compound & space group & system & method & result \\
\hline
orthorhombic Mg4La2IrCu & Amm2, no. 38 & - & r2SCAN & near-Fermi-level density of states (DOS, window half-width ≈ 0.4 eV) 0.559 states/eV per atom \\
rhombohedral SrCuBi & R3m, no. 160 & Ag_Cu (7-fold site), 1/8 substitution & HSE06 & near-Fermi-level density of states (DOS, window half-width ≈ 0.4 eV) 0.091 states/eV per atom \\
Mg2Pd8Zn & P4/mmm & - & r²SCAN+SOC & near-Fermi-level density of states (DOS, window half-width ≈ 0.4 eV) 0.684 states/eV per atom \\
CuSbF6 & Fm-3m & Bi substituting for Sb, 1 in 4 & PBEsol & near-Fermi-level density of states (DOS, window half-width ≈ 0.4 eV) 0.244 states/eV per atom; spin polarization around the Fermi energy -76.29 %; total magnetization of the cell 2 Bohr magnetons; maximum spin magnetic moment on a single atom 0.493 Bohr magnetons \\
cubic Hf6Zr2N & Fm-3m, no. 225 & - & TPSS & near-Fermi-level density of states (DOS, window half-width ≈ 0.4 eV) 1.068 states/eV per atom \\
hexagonal WAl5 & P6322, no. 182 & Sn_Al (site 1 of 3), 1/30 substitution & HISS & near-Fermi-level density of states (DOS, window half-width ≈ 0.4 eV) 0.170 states/eV per atom \\
RbCoCl3 & P63/mmc & Bi substituting for Co, 1 in 6 & PBEsol+U & near-Fermi-level density of states (DOS, window half-width ≈ 0.4 eV) 0.278 states/eV per atom; spin polarization around the Fermi energy -99.80 %; total magnetization of the cell 14 Bohr magnetons; maximum spin magnetic moment on a single atom 2.630 Bohr magnetons \\
cubic Pt7Ge & Fm-3m, no. 225 & - & vdW-DF-cx & near-Fermi-level density of states (DOS, window half-width ≈ 0.4 eV) 0.967 states/eV per atom \\